With r2SCAN+rVV10, we obtain for atomic N adsorbed on bare α-MoO3(010) (coverage 0.77 per nm²) (remark: not checked against measurements; at best metastable, as a reacted form is lower in r2SCAN+rVV10; a bond of the surface opens) an E_slab+ads − E_slab − E_ads,free of -2.14 eV and an adsorption energy referenced to half a gas-phase N2 molecule of 2.66 eV.
Calculations on H2O adsorbed on Si(111), with one H on each top Si atom (coverage 0.87 per nm², intact) with RPA+rSE@PBEsol//r2SCAN+rVV10 (remark: not checked against measurements) yield an E_slab+ads − E_slab − E_ads,free of -0.11 eV.
Calculations on BH3 adsorbate on a bare m-HfO2(-111) slab (non-dissociative adsorption, θ = 0.76 nm⁻²) with HSE06-D3//r2SCAN+rVV10 (remark: not checked against measurements; counts from the monomer, though the vapour can be largely dimers) yield an E_slab+ads − E_slab − E_ads,free of -2.48 eV.
Calculations on Si(OEt)4 adsorbed on bare α-Al2O3(0001) (non-dissociative adsorption, θ = 0.73 nm⁻²) with rev-vdW-DF2//r2SCAN+rVV10 (remark: not checked against measurements) yield an E_slab+ads − E_slab − E_ads,free of -2.15 eV.
Calculations on chd adsorbed on Mo(110) precovered with 10.7 H per nm² (1.12 nm² cell, chd: 1,3-cyclohexadiene) with optB88-vdW//rev-vdW-DF2 (remark: the same calculation in rev-vdW-DF2 missed its lab check on clean surfaces) yield a chemisorption or physisorption energy (negative if bound) of -2.12 eV and a change in adsorption energy relative to the clean surface (positive = weaker binding) of 0.33 eV.
With HSE06-D3//r2SCAN+rVV10, we obtain for RuCpEt(CO)2 adsorbed on dried amorphous SiO2, with strained, exposed Si and 1.4 free OH per nm² (non-dissociative adsorption, θ = 0.69 nm⁻²) (remark: the same calculation in r2SCAN+rVV10 missed its lab check; one small patch, and a learned potential made the glass; the surface is metastable, as it has a lower form) an E_slab+ads − E_slab − E_ads,free of -0.96 eV.
With RPBE-D3//r2SCAN+rVV10, we obtain for atomic F adsorbed on AlN(10-10), with one F on each top Al and one H on each top N (coverage 1.08 per nm²) (remark: not checked against measurements; a bond of the surface opens) an E_slab+ads − E_slab − E_ads,free of -1.52 eV and an adsorption energy referenced to half a gas-phase F2 molecule of -0.54 eV.
Calculations on adsorbed CH3I on the Si-terminated (011) facet of PtSi (axes chosen so that b < a < c) with r2SCAN+rVV10//rev-vdW-DF2 (remark: the same calculation in rev-vdW-DF2 missed its lab check) yield a chemisorption or physisorption energy (negative if bound) of -0.66 eV and an energy of formation from CH4(g), HI(g) and H2(g) of 0.07 eV.
Calculations on GaMe3 adsorbed on β-Si3N4(0001) with 6.0 OH and 6.0 NH per nm² (non-dissociative adsorption, θ = 0.67 nm⁻²) with rev-vdW-DF2//r2SCAN+rVV10 (remark: not checked against measurements; the surface is metastable, as it has a lower form) yield an E_slab+ads − E_slab − E_ads,free of -0.62 eV.
Calculations on SiCl4 adsorbate on Mo5Si3(110), Si-terminated with rev-vdW-DF2 (remark: this method missed its lab check) yield a chemisorption or physisorption energy (negative if bound) of -0.40 eV and an energy of formation from HCl(g), SiH4(g) and H2(g) of -3.55 eV.
Calculations on CH3F adsorbate on a substrate-free MoS2 monolayer (non-dissociative adsorption, θ = 0.72 nm⁻²) with RPBE-D3//r2SCAN+rVV10 (remark: not checked against measurements) yield an E_slab+ads − E_slab − E_ads,free of -0.17 eV.
Calculations on Si2H6(ads) on C54-TiSi2(111) (Si-term., 10.3 Cl/nm² preadsorbed) (slab area 1.36 × 10⁻¹⁴ cm² per cell) with optB88-vdW//rev-vdW-DF2 (remark: the same calculation in rev-vdW-DF2 missed its lab check on clean surfaces; the surface itself rearranges; the layer rearranges into a lower form than its reference; an adsorbed state may be short-lived; it may split as it lands; the layer has a lower arrangement that the search missed; may include a further rebuilding of the surface) yield a chemisorption or physisorption energy (negative if bound) of -0.41 eV.
Calculations on SiMe3Cl adsorbed on bare wurtzite ZnO(10-10) (non-dissociative adsorption, θ = 0.75 nm⁻²) with rev-vdW-DF2//r2SCAN+rVV10 (remark: not checked against measurements; at best metastable, as a reacted form is lower in r2SCAN+rVV10) yield an E_slab+ads − E_slab − E_ads,free of -0.76 eV.
Calculations on N2O on fluorinated r-TiO2(110) with terminal and bridging F densities of 5.2 and 5.2 nm⁻² (non-dissociative adsorption, θ = 0.87 nm⁻²) with r2SCAN+rVV10 (remark: not checked against measurements; depends on the slab's thickness; the surface is metastable, as it has a lower form) yield an E_slab+ads − E_slab − E_ads,free of -0.23 eV.
With rev-vdW-DF2//r2SCAN+rVV10, we obtain for Ru(acac)3 adsorbed on 4H-SiC(0001), with one OH on each top Si atom (non-dissociative adsorption, θ = 0.56 nm⁻²) (remark: not checked against measurements; an idealized termination) an E_slab+ads − E_slab − E_ads,free of -0.57 eV.
Calculations on CH3CH(CH3)OH on EtCp-precovered Ru(0001) (1.9 EtCp/nm²) (slab area 1.59 × 10⁻¹⁴ cm² per cell) with RPBE//rev-vdW-DF2 (remark: the same calculation in rev-vdW-DF2 missed its lab check on clean surfaces) yield a chemisorption or physisorption energy (negative if bound) of 0.30 eV.
Calculations on CoCp(CO)2 adsorbed on Co(0001) with r2SCAN+rVV10//rev-vdW-DF2 (remark: the same calculation in rev-vdW-DF2 missed its lab check; its magnetic state may differ from rev-vdW-DF2's) yield a chemisorption or physisorption energy (negative if bound) of -2.70 eV and a reaction energy to form it from solid cobalt and gaseous CH4, H2O and H2 of 8.52 eV.
Calculations on surface-bound SiF2 on silicon-terminated tetragonal WSi2(112) with r2SCAN+rVV10//rev-vdW-DF2 (remark: the same calculation in rev-vdW-DF2 missed its lab check) yield a chemisorption or physisorption energy (negative if bound) of -2.33 eV and an energy of formation from HF(g), SiH4(g) and H2(g) of -3.19 eV.
Calculations on adsorbed O2 on the Si-terminated (011) facet of IrSi (axes chosen so that b < a < c) with r2SCAN+rVV10//rev-vdW-DF2 (remark: the same calculation in rev-vdW-DF2 missed its lab check; some starts fell apart, so it may be short-lived) yield a chemisorption or physisorption energy (negative if bound) of -2.16 eV and a formation energy ΔEf with respect to gaseous H2O and H2 of 2.81 eV.
Calculations on adsorbed SiF4 on Ir(111) with r2SCAN+rVV10//rev-vdW-DF2 (remark: the same calculation in rev-vdW-DF2 missed its lab check) yield a chemisorption or physisorption energy (negative if bound) of -0.34 eV and an energy of formation from HF(g), SiH4(g) and H2(g) of -5.87 eV.
With r2SCAN+rVV10, we obtain for HNMe2 adsorbed on TiN(111), with a full layer of O in the places of the next N, and H on one O in three (non-dissociative adsorption, θ = 1.08 nm⁻²) (remark: not checked against measurements; an idealized termination; at best metastable, as a reacted form is lower in r2SCAN+rVV10) an E_slab+ads − E_slab − E_ads,free of -0.97 eV.
Calculations on cyclopentadiene adsorbed on Al/Rh-terminated RhAl(110) with rev-vdW-DF2 (remark: this method missed its lab check) yield a chemisorption or physisorption energy (negative if bound) of -1.68 eV and a formation energy ΔEf with respect to gaseous CH4 and H2 of 4.32 eV.
With rev-vdW-DF2//r2SCAN+rVV10, we obtain for SiH2(NHtBu)2 adsorbed on amorphous InGaZnO4 with 6.9 OH per nm² (non-dissociative adsorption, θ = 0.43 nm⁻²) (remark: not checked against measurements; one small patch, and a learned potential made the glass; the surface is metastable, as it has a lower form; a bond of the surface opens) an E_slab+ads − E_slab − E_ads,free of -1.44 eV.
Calculations on CH3 on the Al/Ni-terminated (110) surface of NiAl at an initial CH coverage of 6.4 nm⁻² (slab area 0.94 × 10⁻¹⁴ cm² per cell) with optB88-vdW//rev-vdW-DF2 (remark: the same calculation in rev-vdW-DF2 missed its lab check on clean surfaces; the layer rearranges into a lower form than its reference) yield a chemisorption or physisorption energy (negative if bound) of -1.62 eV and a change in adsorption energy relative to the clean surface (positive = weaker binding) of -0.03 eV.
Calculations on CH3NH2 adsorbate on NbSi2(10-12), Si-terminated with RPBE//rev-vdW-DF2 (remark: the same calculation in rev-vdW-DF2 missed its lab check; the surface itself rearranges) yield a chemisorption or physisorption energy (negative if bound) of -0.42 eV and an energy of formation from CH4(g), NH3(g) and H2(g) of 0.74 eV.
Calculations on SiPh(OMe)3 adsorbed on Si0.5Ge0.5(100)-(2×1), with one H on each dimer atom (non-dissociative adsorption, θ = 0.41 nm⁻²) with RPBE-D3//r2SCAN+rVV10 (remark: not checked against measurements; one random arrangement of the alloy) yield an E_slab+ads − E_slab − E_ads,free of -0.50 eV.
Calculations on pyridine adsorbed on hydroxylated bixbyite Y2O3(111), with 3.1 bridging OH per nm² (non-dissociative adsorption, θ = 0.52 nm⁻²) with RPBE-D3//r2SCAN+rVV10 (remark: not checked against measurements) yield an E_slab+ads − E_slab − E_ads,free of -0.93 eV.
Calculations on Al(CH3)2Cl adsorbed on Ni(111) with rev-vdW-DF2 (remark: this method missed its lab check; a bond is so stretched that an adsorbate may be little more than its pieces; a pose with a barely broken bond is lower; some starts fell apart, so it may be short-lived) yield a chemisorption or physisorption energy (negative if bound) of -1.53 eV and a reaction energy to form it from solid aluminum and gaseous CH4, HCl and H2 of -1.38 eV.
Calculations on MeSO3H adsorbed on hydroxylated monoclinic ZrO2(-111), with 4.5 bridging OH per nm² (coverage 0.75 per nm², intact) with r2SCAN+rVV10 (remark: not checked against measurements; at best metastable, as a reacted form is lower in r2SCAN+rVV10; a bond of the surface opens) yield an E_slab+ads − E_slab − E_ads,free of -1.30 eV.
Calculations on SiH4 adsorbed on bare β-Ga2O3(010) (coverage 0.73 per nm², intact) with RPA@PBEsol//r2SCAN+rVV10 (remark: not checked against measurements; partly dissociated, with a bond stretched by over 18%; the surface is metastable, as it has a lower form; at best metastable, as a reacted form is lower in r2SCAN+rVV10) yield an E_slab+ads − E_slab − E_ads,free of -1.07 eV.
Calculations on Al(CH3)ClI adsorbate on Al3Ta(110), Al-terminated with optB88-vdW//rev-vdW-DF2 (remark: the same calculation in rev-vdW-DF2 missed its lab check) yield a chemisorption or physisorption energy (negative if bound) of -2.09 eV and a reaction energy of formation from solid aluminum and the gases CH4, HCl, HI and H2 of -3.73 eV.
With optB88-vdW//rev-vdW-DF2, we obtain for adsorbed C2H6 on Pt(111) (remark: the same calculation in rev-vdW-DF2 missed its lab check) a chemisorption or physisorption energy (negative if bound) of -0.35 eV and a formation energy ΔEf with respect to gaseous CH4 and H2 of 0.36 eV.